Computed values

Al2Ir2La, film with its surfaces parallel to the (100) planes, ≈8-Å-thick layer, indices in the ordered crystal's lattice basis | LDA | vacuum work function: 4.23 eV
Ni3La4O8 (Fmmm), Al_{Ni} defect (site 1 of 2), 1/6 substitution | HSE06 | DOS within ~0.4 eV of E_F: 0.026 states/eV per atom | spin polarization near the Fermi level: 62.34 % | total magnetization of the cell: 4.996 μB | maximum spin magnetic moment on a single atom: 1.168 μB